* α-cristobalite SiO$_2$(101) surface with 4.9 single silanol groups per nm², band of the O-H stretch of OH bonded to Hf (the higher in wavenumber of 2 such; one mode per cell) at the reacting site after the step Hf-O-H* + SiH(NMe2)3 → Hf-O-SiH(NMe2)2* + HNMe2 (earlier: HfCl4 binds at O-H and loses Cl as HCl, then H2O replaces the grafted group's Cl with OH, releasing HCl (three times)), 1.6 nm² cell: rev-vdW-DF2 (remark: not checked against measurements; the product may have lower forms) I$_{IR}$ per cell (E ⊥ surface) 7.8 km/mol